According to r²SCAN, the (100) surface of Ga3Al2P3Sb2 (space group Imm2) (4.0 Å film) has a theoretical band gap of 1.9 eV.
At the HSE level, BaRhTeO6(11-20) (space group P312, No. 149) (film thickness 5.2 Å) shows a net magnetic moment of 0.1 μB/atom.
According to r²SCAN, Ca2Pd3Bi (space group R-3m) has a density of states within about 0.4 eV of the Fermi level of 0.434 states/eV per atom.
At the WC level, Cs2I3Br (space group Cm) shows a mean electron effective mass of 0.85 m_e.
At the DD-r²SCANH level, a Pb substitutional on Si in beta-strontium orthosilicate (space group P21/c, No. 14) (1-in-4 replacement) shows a theoretical widest gap near the Fermi level of 5.796 eV and a theoretical gap between filled and empty levels of 5.796 eV.
At the r²SCAN+rVV10 level, HfPdZn2(110) (space group F-43m, No. 216) (film thickness 8.9 Å) (remark: doubtful: it includes the strain energy of another functional's geometry) shows a surface energy of 1.8 J/m2.
At the r²SCAN level, a neutral La-site vacancy in La2IrPt3Ga4 (space group P-4m2, No. 115) (30-atom simulation cell) shows a mean outward shift of the defect site's first shell of neighbours of -0.024 Å and a largest shift of a host atom of 0.074 Å.
According to r²SCAN, Sc3PtGa5(10-10) (space group P-62m, No. 189) (film thickness 22.9 Å) has a theoretical band gap of 0.0 eV.
According to BLYP, a Rb substitutional on Ba in K2NiF4-type Ba2ZrO4 (1-in-10 replacement) has a net spin moment of the cell of 0.969 μB and a largest spin moment on one atom of 0.087 μB.
According to r²SCAN+SOC, the (100) surface of Zr3InC (space group C2/m) (9.7 Å film) has a surface energy of 1.7 J/m2.
At the GGA-PBEsol level, neutral interstitial O in Hf2Pt2S3Se5 (space group P3m1, No. 156) (48-atom cell, μ_i = μ_i(pure element)) (remark: doubtful: it includes the strain energy of another functional's geometry) shows a formation energy of -1.7 eV.
According to GGA-PBEsol, the (100) surface of Zr2Zn3 (space group P4/mbm) (12.9 Å film) has a work function of 3.4 eV.
At the HSE12 level, a freestanding sheet of Mg2VI6 (space group C2/m, No. 12) (1L) shows an ionization energy of 6.9 eV.
According to rSCAN, the (0001) surface of alpha-Ga2O3 (space group R-3c) (6.7 Å film) has an ionization energy of 7.3 eV.
According to r²SCAN+rVV10, PdNb2TeSe5 (space group Cm, No. 8) has a formation energy of -0.8 eV/atom.
At the DFT-LDA level, a P substitutional on Se in a sheet of TeSe2 (1-in-24 replacement) shows a work function of 5.2 eV.
At the rev-vdW-DF2 level, Ti3Fe5RuSi3 (space group Imm2, No. 44) shows a formation energy of -0.7 eV/atom.
As measured, Cd0.4Zn0.6Te (alloy, zinc blende, F-43m) has an optical gap of 1.7 eV (film, direct; thermally evaporated, annealed at 400 C in Ar, UV-VIS-NIR spectroscopy). At the DD-PBE0+SOC level, neutral antisite Cd on the Te sublattice (site 3 of 5) in Cd2Zn3Te5 (space group R3m, No. 160) (40-atom simulation cell) shows a theoretical widest gap near the Fermi level of 0.516 eV.
According to SevenNet-0 (machine-learned potential), Ag5PdAl (space group P1, No. 1) has a formation energy of -0.1 eV/atom.
Experiment gives AuSn (P63/mmc) a = 4.31, c = 5.5 Å (NiAs type, composition may deviate from nominal). At the r²SCAN level, δ-AuSn shows a lattice constant a of 4.355 Å and a lattice constant c of 5.614 Å.
At the GGA-PBEsol level, MgInVCl6(11-20) (space group P312, No. 149) (film thickness 9.5 Å) shows a density of states within about 0.2 eV of the Fermi level of 0.464 states/eV per atom and a spin polarisation near the Fermi level of 100 %.
According to EAM (force field), Pt3Ni2Al (space group Cmmm, No. 65) has a volume of 13 Å³/atom.
According to HISS, zirconium molybdate (ZrMo2O8) (space group C2/m, No. 12) has a theoretical widest gap near the Fermi level of 4.992 eV and a theoretical gap between filled and empty levels of 4.992 eV.
According to r²SCAN, MgLaPt (space group P31m, No. 157) has a lattice constant a of 7.657 Å and a lattice constant c of 4.172 Å.